With HSE06 (relaxed in HSE06), we obtain for interstitial H in amorphous InGaZnO4 of low density (4.75 g/cm³) (168-atom sample no. 2) (remark: a learned potential made the glass; not checked against measurements; the RPA puts such levels lower in energy) a (+1/-1) transition level below the conduction band minimum (most stable site for each charge state, hydride only for charge -1) of -0.63 eV and a (+1/-1) charge transition level below the conduction band minimum, between the most stable site of each charge state of -0.15 eV.
Calculations on an Al-for-Si substitution (Al(Si)) in quartz (SiO₂) (P3₂21) (lowest-energy structure taken separately for each charge) with DFT-HSE06 (remark: the supercell may bias an open shell's anisotropy; not checked against measurements) yield a ΔE_f (q = +1, E_F = E_VBM) at a hydrostatic volume change ΔV/V_0 = -1.5% of 29 meV, a ΔE_f (q = +1, E_F = E_VBM) at a hydrostatic volume change ΔV/V_0 = +1.5% of -27 meV, a formation enthalpy change of the defect in charge state +1 with -2% equibiaxial strain in the (001) plane, Fermi energy at the valence-band edge of 26 meV, a formation enthalpy change of the defect in charge state +1 with +2% equibiaxial strain in the (001) plane, Fermi energy at the valence-band edge of -100 meV, a formation energy at -1% strain under [100] uniaxial stress relative to the unstrained crystal, charge state +1, energetically most favourable orientation, Fermi level at the valence band maximum of -9 meV and a formation energy at +1% strain under [100] uniaxial stress relative to the unstrained crystal, charge state +1, energetically most favourable orientation, Fermi level at the valence band maximum of -24 meV.